We ran DFT (PBEsol) on LaLuAl$_2$O$_6$ (P4/mmm) and found that its formation enthalpy is -3.28 eV/atom. When Ca$_3$Cd$_2$As$_4$ (C2/m) is calculated with r2SCAN meta-GGA, the formation enthalpy is -0.95 eV/atom.